Formula & System & Theory & Net spin moment (charge +1) [μB] & Net spin moment (charge 0) [μB] \\
\hline
c-In$_{2}$O$_{3}$ & Sn-Zn pair (SnIn–ZnIn) & HSE & 1 & 0 \\